First-principles data

At the DFT (r2SCAN) level, Ba$_{2}$Pt$_{3}$AuGe$_{4}$ (P$\bar{4}$m2) shows a Ba 5p orbital occupancy per atom of 6.0, a centre of gravity of the occupied Ba 5p states with respect to the Fermi energy of -13.15 eV, a Pt 5d orbital occupancy per atom of 9.1, a centre of gravity of the occupied Pt 5d states with respect to the Fermi energy of -3.42 eV, an Au 5d orbital occupancy per atom of 9.6 and a centre of gravity of the occupied Au 5d states with respect to the Fermi energy of -5.06 eV. At the DFT (r2SCAN) level, Y$_{3}$Ni$_{2}$Rh$_{7}$ (R$\bar{3}$m) shows a free-carrier plasma energy without interband screening of 3.47 eV, a minimum unscreened plasma energy over polarizations of 3.18 eV, a lowest-energy plasmon of 9.92 eV, a quasi-static Q$_{LSPR}$ (−ε$_{1}$/ε$_{2}$) at 633 nm of 0.43, an absorptance averaged over the solar spectrum in the opaque limit of 32 % and a luminous transmittance of a 10 nm thick film of 18 %. At the DFT (r2SCAN) level, Pr$_{2}$Cr$_{3}$Co$_{14}$ (R$\bar{3}$m) shows a magnetic moment at the praseodymium sites with 4f moments omitted of -0.19 μ_B. At the DFT (r2SCAN) level, HfZrAs (P$\bar{6}$2m) shows a theoretical bandgap energy of 0.0 eV. At the DFT (r2SCAN) level, Hf2GaN (R3m) (remark: metallic, and in good metals electrons carry most of the heat) shows an electronic heat conductivity λ$_{e}$ at room temperature by the Wiedemann–Franz–Lorenz law of 31 W/m-K, a B/G of 1.49, a compressional wave velocity of 5.17 km s⁻¹, a transverse speed of sound of 3.08 km s⁻¹, a mean sound velocity v$_{m}$ of 3.41 km s⁻¹, a characteristic Debye temperature Θ of 407 K and a theoretical minimum κ$_{L}$ of 1.0 W/m-K. At the r2SCAN+rVV10 level, C$_{4}$H$_{2}$P$_{2}$OCl$_{4}$ (P$\bar{4}$2$_{1}$m) shows an electron DOS mass m$_{de}$ of 8.8 m_e, a conduction band effective density of states N$_{c}$ at room temperature of 6.6e+20 cm^-3, a ΔE to next CB of 0.00 eV, an effective mass of holes of 15 m_e, a density of states effective mass of holes of 18 m_e and an effective density of states in the valence band at room temperature of 1.9e+21 cm^-3. According to DFT (r2SCAN), Hf$_{2}$Cr$_{4}$Al$_{3}$C$_{3}$ (C2/c) has a DOS at the Fermi level (SOC included) of 0.43 per eV per atom and a spin-orbit-corrected cohesive energy E$_{coh}$ of 5.41 eV/atom. At the DFT (r2SCAN) level, Pb$_{5}$MgTi$_{2}$Nb$_{2}$O$_{15}$ (Cm) shows a Nb 4d orbital occupancy per atom of 2.5, a VBM-referenced center of mass of the occupied Nb 4d partial DOS of -4.10 eV, an O 2p orbital occupancy per atom of 4.9 and a VBM-referenced center of mass of the occupied O 2p partial DOS of -2.61 eV. At the hybrid DFT (HSE06) level, BaCrN3 (P21/m) shows a theoretical energy gap for one spin direction of 1.79 eV. At the DFT (r2SCAN) level, Cs$_{4}$TeO$_{5}$ (I4) shows a volume of 24 A^3/atom. At the DFT (r2SCAN) level, Zr5TaRu6 (Immm) shows an electronic density of states at the Fermi level N(E$_{F}$) of 0.40 per eV per atom. At the r2SCAN+rVV10 level, Ce$_{3}$Pd$_{3}$Bi$_{4}$ (I$\bar{4}$3d) shows a formation energy per atom of -0.9 eV/atom. According to DFT (r2SCAN), B33 ZrNi (Cmcm) has a mean net atomic charge of Zr from Bader analysis of 1.45 e and a mean net atomic charge of Ni from Bader analysis of -1.45 e. According to r2SCAN shifted to the HSE06 gap, Cu$_{2}$MnSnSeS$_{3}$ (Cm) has a principal refractive index at 589 nm (46° from b) of 2.98, a n (λ = 589 nm, E at 44° to a) of 3.02 and a n(589 nm) at 32° from c of 3.34. According to r2SCAN+rVV10, SrLaBi (I4/mmm) has a modulus of elasticity in shear of 24.5 GPa, a Young's modulus of 59.8 GPa, a Poisson's ratio ν of 0.22, a density of 6.68 g/cm3, a hydrostatic bulk modulus of 35.1 GPa and a universal anisotropy index (5G_V/G$_{R}$ + K$_{V}$/K$_{R}$ − 6) of 0.12. According to DFT (r2SCAN), Ta5NbC4 (C2/m) has a volume of 13 A^3/atom. According to DFT (r2SCAN), BaMg$_{9}$Ga$_{3}$ (C2/m) has an elastic constant C$_{44}$ of 38.6 GPa, an elastic constant C$_{55}$ of 22.1 GPa, an elastic constant C$_{66}$ of 24.0 GPa, an elastic constant C$_{15}$ of 0.3 GPa, an elastic constant C$_{25}$ of -3.8 GPa and an elastic constant C$_{35}$ of 3.5 GPa. At the DFT (r2SCAN) level, Nb$_{3}$FeN (Cmcm) shows a net spin moment of 0.0 μB per atom. At the DFT (r2SCAN) level, Hf$_{3}$NbFe$_{8}$ (R3m) shows a magnitude of m$_{s}$(Hf) with SOC of 0.51 μ_B, a magnitude of m$_{s}$(Nb) with SOC of 0.82 μ_B, a magnitude of m$_{s}$(Fe) with SOC of 2.45 μ_B and a net spin magnetisation including spin-orbit coupling of 14.83 μB per formula unit. At the DFT (r2SCAN) level, Ca$_{5}$Cu (Pmma) shows a Drude plasma frequency of 2.62 eV, an RMS Fermi velocity of 3.46 ×10⁵ m/s, a figure of merit ρ$_{0λ}$ of 26.5 ×10⁻¹⁶ Ω m², a minimum unscreened plasma frequency of 2.39 eV, a maximum plasma frequency of 3.04 eV and a ρλ product along the best axis of 19.5 ×10⁻¹⁶ Ω m². According to DFT (r2SCAN), Zr$_{5}$Sn$_{3}$N (P6$_{3}$/mcm) has a N 2p orbital occupancy per atom of 4.1 and a centre of gravity of the occupied N 2p states with respect to the Fermi energy of -4.56 eV. At the r2SCAN+rVV10 level, PrH2Cl (R-3m) shows an electron DOS mass m$_{de}$ of 5.6 m_e, a conduction band effective density of states N$_{c}$ at room temperature of 3.4e+20 cm^-3, a ΔE to next CB of 0.00 eV, an effective mass of holes of 0.27 m_e, a density of states effective mass of holes of 0.80 m_e and an effective density of states in the valence band at room temperature of 1.8e+19 cm^-3. According to r2SCAN+U, Mg$_{2}$FeWO$_{6}$ (P2$_{1}$/c) has a theoretical bandgap energy of 2.0 eV. According to DFT (r2SCAN), Y2Sc2Si2C (I4/mmm) has an ε$_{1}$ at 633 nm of 8.3 and an optical dielectric constant (imaginary part, 633 nm) of 20.